With HSE06, we obtain for a Cl-on-C substitution neighboring the C self-interstitial in 4H-SiC (at a hexagonal (h) C lattice site, total spin moment 0 μB in the +1 charge state and 1 μB in the 0 charge state, a metastable rather than ground state in the +1 charge state) (remark: it has rearranged away from the named sites; such values missed their lab check) a full width at half maximum of the emission band at 0 K for hole capture at charge 0 of 0.43 eV.